| compound | symmetry | system | theory | remark | result |
|---|---|---|---|---|---|
| orthorhombic hafnium zirconium oxide (HfZr3O8) | Amm2, no. 38 | +1.5% equibiaxial strain in (001) | r2SCAN meta-GGA | doubtful: it includes the strain energy of another functional's geometry | energy relative to the unstrained cell 16.77 meV/atom |
| trigonal yttrium lutetium oxide (YLuO3) | P3m1, no. 156 | uniaxial strain ∥ [0001]: +2.4% | r2SCAN meta-GGA | - | energy relative to the unstrained cell 3.099 meV/atom; uniaxial stress, positive in tension 3.344 GPa |
| monoclinic Na6BiSbO8 | P2, no. 3 | -4.5% equibiaxial strain in (100) | GGA-PBEsol | - | energy relative to the unstrained cell 25.36 meV/atom; mean in-plane stress, positive in tension -7.419 GPa |
| trigonal Cd3ZnSe2Te2 | P3m1, no. 156 | uniaxial strain ∥ [0001]: -3% | SevenNet-0 (machine-learned potential) | - | energy relative to the unstrained cell 3.825 meV/atom; uniaxial stress, positive in tension -1.253 GPa |
| 4H-GeC | P63mc | -1% biaxial strain in the (0001) plane | MACE-MPA-0 (machine-learned potential) | - | energy relative to the unstrained cell 3.342 meV/atom; mean in-plane stress, positive in tension -4.330 GPa |
| monoclinic CdZn3SO3 | Pm, no. 6 | (001) in-plane biaxial strain of +1.5%, no out-of-plane cell relaxation | GGA-PBEsol | - | energy relative to the unstrained cell 4.005 meV/atom; mean in-plane stress, positive in tension 2.802 GPa |
| trigonal ZnSiSb2 | P3m1, no. 156 | uniaxial strain ∥ [0001]: +3.6% | SevenNet-0 (machine-learned potential) | - | energy relative to the unstrained cell 5.974 meV/atom; uniaxial stress, positive in tension 1.857 GPa |
| La2YLuO6 | P3m1 | -0.5% uniaxial strain along [0001] | GGA-PBE | - | energy relative to the unstrained cell 0.159 meV/atom; uniaxial stress, positive in tension -0.523 GPa |